Simulation summary

Calculations on hexagonal Ti5In (P-62m, #189) with r2SCAN yield a reflectivity for light of wavelength 450 nm of 54 %, a reflectivity for light of wavelength 550 nm of 55 %, a reflectivity for light of wavelength 633 nm of 57 % and a reflectivity for light of wavelength 650 nm of 58 %.
With r2SCAN, we obtain for La2Ni3Al5 (Ibam) a net magnetization of 0.02 μ_B/atom.
With r²SCAN + spin-orbit coupling, we obtain for Rb2Hg3Te2 (C2/m) a spin-splitting energy ΔE (VB) of 0.00 meV, a coefficient α of the SOC-induced valence-band spin splitting of 0.00 eV Å, a spin splitting ΔCB of 0.00 meV and a conduction-band spin-splitting coefficient α of 0.00 eV Å.
Calculations on La2MgPd4Ge3 (P-4m2) with r2SCAN yield an imaginary dielectric function ε2 (interband only) at 0.5 eV of 92, an imaginary dielectric function ε2 (interband only) at 0.75 eV of 50, an imaginary dielectric function ε2 (interband only) at 1 eV of 24, an imaginary dielectric function ε2 (interband only) at 1.25 eV of 20, an imaginary dielectric function ε2 (interband only) at 1.5 eV of 15 and an imaginary dielectric function ε2 (interband only) at 2 eV of 12.